DFT results

crystal; symmetry; system; functional; result
TaZrCN(110) surface; #123; 9.0 Å thick film; DFT-PBEsol; "average nearest-neighbor distance 2.155 Å; slab thickness between the outermost nuclei 6.856 Å; minimum nearest-neighbour distance 2.034 Å"
ordered WS1.5Te0.5; #31; 2D slab, 1-layer; PBE+D3(BJ); "average nearest-neighbor distance 2.459 Å; distance between the outermost atomic planes 3.531 Å; lattice constant a 3.245 Å; cell length b 5.577 Å"
Ta2NbN3(10-10) surface; #190; 9.0 Å thick film; DFT-PBEsol; "average nearest-neighbor distance 2.026 Å; slab thickness between the outermost nuclei 8.016 Å; minimum nearest-neighbour distance 1.957 Å"
Ru2Al3; I4/mmm; (001) surface, 7.1 Å film; DFT-PBEsol; "average nearest-neighbor distance 2.510 Å; slab thickness between the outermost nuclei 5.424 Å; minimum nearest-neighbour distance 2.473 Å"